HSE06 run on O vacancy decorated with 2 F near the interface of amorphous SiO2 on amorphous InGaZnO4 (model no. 2), 1.2 Å deep in a-InGaZnO4, measured from interface 1 (remark: one site in one model; the defect moves or rebonds away from this site; a nearby site is lower; a lower structure may be missing; not checked against measurements) finished: binding energy relative to 2 separated F interstitials 7.0 Å deep in amorphous InGaZnO4 (positive for binding), with the Fermi level at the a-InGaZnO4 VBM = -4.12 eV, dissociation energy into 2 separate interstitial F atoms 7.0 Å into amorphous InGaZnO4 (positive if bound), Fermi level at midgap in amorphous InGaZnO4 = 2.04 eV, binding energy, positive = bound, referenced to 2 separate F interstitial atoms 7.0 Å into the amorphous InGaZnO4, at EF = EC(a-InGaZnO4) = 2.04 eV